First-principles data

LaNbO4 (space group I41/a), (101) surface, ending in LaO over O
functional: r²SCAN
outward relaxation of surface O atoms relative to the slab center: 0.11 Å
outward relaxation of surface La atoms relative to the slab center: -0.23 Å

Co3Si (space group P63/mmc), (0001) surface, ending in Co3Si over Co3Si
functional: r²SCAN
WF: 4.95 eV